Calculated properties

Q: What does DFT (PBEsol) give for a (10-10) film of ZnSe (about 14 Å thick, with Te for the outermost Se)?
A: The avg. NN distance r_NN is 2.439 angstrom, the thickness d from the bottommost to the topmost atom is 12.49 angstrom and the distance from a substituted site to the nearest host atom in the film is 2.494 angstrom.